Simulation summary

Compound, System, Theory, Remark, Transition level above valence band of amorphous Si3N4 (+2/+1) [eV]
near-interface As_Si defect on a Si DB site (three N neighbors) in the SiO2/Si3N4 stack, 6.8 Å from interface 1 on the amorphous Si3N4 side, TASK, one site in one model; a metastable level in HSE06; the glass itself may hold the carrier; the same calculation in HSE06 missed its lab check, 0.21